crystal  system  functional  remark  result
the gas-phase abstraction MoO2F2 + SiH3 → MoO2F + SiH3F  -  r2SCAN-D4//ωB97X-D3(BJ)  the same calculation in ωB97M-V missed its lab check on activation energies; a far lower saddle may exist  activation enthalpy at 298 K (from separated reactants, doublet path) -10.4 kJ/mol
gas-phase reaction SiH3(NiPr2) + NH3 → SiH3(NH2) + HNiPr2  -  ωB97M-V//PBE0-D3(BJ)  not checked against measurements; the barrier from the reactants' complex may be much higher  activation enthalpy at 298 K (one step, from separated reactants) 116.8 kJ/mol; Gibbs energy of activation at 298 K and 1 bar (one step, from separated reactants) 168 kJ/mol; Gibbs energy of activation at 500 K and 1 bar (one step, from separated reactants) 202 kJ/mol; Gibbs energy of activation at 700 K and 1 bar (one step, from separated reactants) 236 kJ/mol
gas-phase reaction ZrI4 + HF → ZrFI3 + HI  -  PBE0-D3(BJ)  not checked against measurements; the barrier from the reactants' complex may be much higher  activation enthalpy at 298 K (one step, from separated reactants) 5.4 kJ/mol; activation entropy at 298 K and 1 bar (one step, from separated reactants) -125 J/(mol K)
the gas-phase silylation SiF4 + SiH4 → SiH3SiF3 + HF  -  r2SCAN-D4//ωB97X-D3(BJ)  not checked against measurements  activation enthalpy at 298 K (from separated reactants, singlet path) 267.4 kJ/mol
the gas-phase oxygen transfer MoO2Br2 + CO → MoOBr2 + CO2  -  CCSD(T)//ωB97X-D3(BJ)  the same calculation in ωB97M-V missed its lab check on activation energies; its basis overbinds saddles with such heavy atoms, so the barrier is probably too low  activation enthalpy at 298 K (from separated reactants, singlet path) 134.8 kJ/mol
gas-phase reaction BiH2(OH) → BiH + H2O  -  r2SCAN-D4//PBE0-D3(BJ)  not checked against measurements; the products need a change of spin  activation enthalpy at 298 K (one step) 145.7 kJ/mol
gas-phase reaction C6H5NH2 + Si(NH2)(OSiH3)3 → NH3 + Si(OSiH3)3(NHC6H5)  second reactant: a molecular model of an amino group on oxide; surface modeled: silicon oxynitride  ωB97M-V//ωB97X-D3(BJ)  not checked against measurements  activation enthalpy at 298 K (from separated reactants, singlet path) 106.8 kJ/mol
gas-phase reaction HfCl4 + Si(NH2)4 → Hf(NH2)Cl3 + SiCl(NH2)3  second reactant: a molecular model of an amino group; surface modeled: silicon nitride  ωB97M-V//ωB97X-D3(BJ)  not checked against measurements; the saddle lies below the separated products; another of the model's groups binds in the highest saddle, which may lie too low  activation enthalpy at 298 K (from separated reactants, singlet path) -27.7 kJ/mol
gas-phase reaction Al(NMe2)3 + H2S → Al(NMe2)2(SH) + HNMe2  -  ωB97M(2)//PBE0-D3(BJ)  not checked against measurements; the reactants first form a complex; the barrier from the reactants' complex may be much higher  activation enthalpy at 298 K (one step, from separated reactants) -6.0 kJ/mol
gas-phase reaction MoOCl4 + Si(OOH)(OSiH3)3 → Mo(OOSi(OSiH3)3)(OH)Cl4  second reactant: a molecular model of a hydroperoxide; surface modeled: silica  ωB97M-V//ωB97X-D3(BJ)  not checked against measurements; another of the model's groups binds in the highest saddle, which may lie too low  activation enthalpy at 298 K (from separated reactants, singlet path) 100.4 kJ/mol
the gas-phase reaction AlHMe2 + NH3 → AlMe2(NH2) + H2  -  ωB97M-V//PBE0-D3(BJ)  not checked against measurements; the barrier from the reactants' complex may be much higher  activation enthalpy at 298 K (one step, from separated reactants) 3.6 kJ/mol; Gibbs energy of activation at 298 K and 1 bar (one step, from separated reactants) 49 kJ/mol; Gibbs energy of activation at 500 K and 1 bar (one step, from separated reactants) 80 kJ/mol; Gibbs energy of activation at 700 K and 1 bar (one step, from separated reactants) 109 kJ/mol
gas-phase reaction SiEt4 + HF → SiEt3F + C2H6  -  PBE0-D3(BJ)  not checked against measurements; the barrier from the reactants' complex may be much higher  activation enthalpy at 298 K (one step, from separated reactants) 140.9 kJ/mol; activation entropy at 298 K and 1 bar (one step, from separated reactants) -141 J/(mol K)
gas-phase protolysis WH2Cp2 + CH3OH → WH(CH3O)Cp2 + H2  -  PBE0-D3(BJ)//ωB97X-D3(BJ)  the same calculation in ωB97M-V missed its lab check on activation energies  activation enthalpy at 298 K (from separated reactants, singlet path) 218.3 kJ/mol
gas-phase reaction V(NEtMe)4 + HF → VF(NEtMe)3 + HNEtMe  -  ωB97M(2)//PBE0-D3(BJ)  not checked against measurements; the reactants first form a complex; the barrier from the reactants' complex may be much higher  activation enthalpy at 298 K (one step, from separated reactants) -35.8 kJ/mol
gas-phase silyl group transfer between TaF5 and SiHCl3 producing Ta(SiCl3)F4 and HF  -  PW6B95-D3(BJ)//ωB97X-D3(BJ)  not checked against measurements; the saddle lies below the separated products  activation enthalpy at 298 K (from separated reactants, singlet path) 164.1 kJ/mol
insertion WF6(g) + SiH2(g) → W(SiH2F)F5(g)  -  PBE0-D3(BJ)//ωB97X-D3(BJ)  the same calculation in ωB97M-V missed its lab check on activation energies  activation enthalpy at 298 K (from separated reactants, singlet path) 3.1 kJ/mol